Simulation summary

Within MACE-MPA-0 (machine-learned potential), Hf4InC2Bi [P-6m2] is found to have a lowest optical phonon at the zone centre (negative if imaginary) of 43.90 cm⁻¹. Within MACE-MPA-0 (machine-learned potential), Co2AlPb2 [P-3m1] is found to have a lowest optical phonon at the zone centre (negative if imaginary) of 53.46 cm⁻¹.